{"formula": "L12 AuAg3", "sg": "Pm-3m", "xc": "PW91", "mean atomic volume [Å³/atom]": 18.1}